First-principles data

Task: estimate the r²SCAN+rVV10 shifted to the HSE06 gap result for Rb2TiCl5F in I4mm, #107.
Answer: ordinary-ray index of refraction at a wavelength of 589 nm 1.90 and refractive index along the c axis at 589 nm 1.81

Task: estimate the r2SCAN result for Y3Ni7Ge4 in C2/m.
Answer: plasma frequency 2.83 eV, rms Fermi velocity ⟨v_F²⟩^(1/2) 2.79 ×10⁵ m/s, interconnect figure of merit ρλ 18.3 ×10⁻¹⁶ Ω m², lowest plasma frequency ω_p 2.20 eV, ω_p,max 3.53 eV and product of bulk resistivity and mean free path (ρ_0λ) along the optimal axis 12.4 ×10⁻¹⁶ Ω m²

Task: estimate the r2SCAN result for Ni2FeGa in Fm-3m, #225.
Answer: reflectance at 450 nm 58 %, reflectance at 550 nm 56 %, reflectance at 633 nm 53 % and reflectance at 650 nm 52 %

Task: estimate the r2SCAN result for orthorhombic sodium tantalate in Pnma, #62.
Answer: conduction-band effective mass 0.55 mₑ

Q: What does r2SCAN give for CoPt3Ge4 in Pm?
A: The ρλ figure of merit along the worst transport axis is 29.4 ×10⁻¹⁶ Ω m².

Task: estimate the r2SCAN result for Mn(N2H4)(SO4) in Pccn, #56.
Answer: C11 50.2 GPa, C12 20.2 GPa, C13 29.5 GPa, C22 69.9 GPa, C23 24.4 GPa and C33 82.2 GPa

Task: estimate the r2SCAN result for Ca2N2F in C2/c, #15.
Answer: spectral extent of optical hyperbolicity 1.27 eV and mean imaginary part of the interband dielectric function from 800 to 2500 nm 6.0

Task: estimate the r²SCAN+rVV10 result for Na2Pb3ThSe6 in C2/m.
Answer: energy above the convex hull 11 meV per atom, cohesive energy of the solid 4.05 eV atom⁻¹, density 6.80 g cm⁻³ and formation energy E_f calculated with spin–orbit coupling (SOC) -1.146 eV atom⁻¹

Task: estimate the r²SCAN+rVV10 result for inverse perovskite Ba3PbO in Pm-3m.
Answer: solar absorptance of an opaque sample 60 %, daylight transmittance of a 10 nm film 35 % and mean imaginary part of the interband dielectric function from 800 to 2500 nm 12

Q: What does r2SCAN give for CaNi2In in Pmma, #51?
A: The NN Ni–Ni separation is 2.46 Å, the shortest Ni–In distance is 2.63 Å and the shortest Ca–Ni distance is 2.70 Å.

Task: estimate the HSE06 result for Y3GeOS in P21/m.
Answer: computed bandgap 0.00 eV

Task: estimate the r²SCAN+rVV10 result for PdAsS in Pbcn, #60.
Answer: hole effective mass along the a axis 0.98 mₑ, hole effective mass along the b axis 1.7 mₑ and c-axis hole mass m_h,c 3.1 mₑ